Simulation summary

At the G0W0@ωB97X-D3(BJ)//ωB97X-D3(BJ) level, gaseous BMeF2 (name: difluoro(methyl)borane) (remark: not checked against measurements) shows an ionization energy of occupied level 9, counted from the highest, degenerate levels grouped of 23.7 eV, an ionization energy of occupied level 10, counted from the highest, degenerate levels grouped of 37.8 eV and an ionization energy of occupied level 11, counted from the highest, degenerate levels grouped of 38.7 eV.